amorphous SiO2 with 4.1 OH per nm², band of the Si-O stretch of O bonded to Ru and Si (the lower in wavenumber of 2 such; one mode per cell) at the reacting site after the step O-H* + O-Ru(EtCp)* → (O)2Ru* + EtCpH (earlier: Ru(EtCp)(dmpd) binds at O-H and loses dmpd as Hdmpd; dmpd = 2,4-dimethylpentadienyl), 1.5 nm² cell by r2SCAN+rVV10 (remark: such values missed their lab check in r2SCAN+rVV10; one small patch, and a learned potential made the glass; the product may have lower forms) -> harmonic wavenumber 951 cm-1, harmonic wavenumber with D in place of H 951 cm-1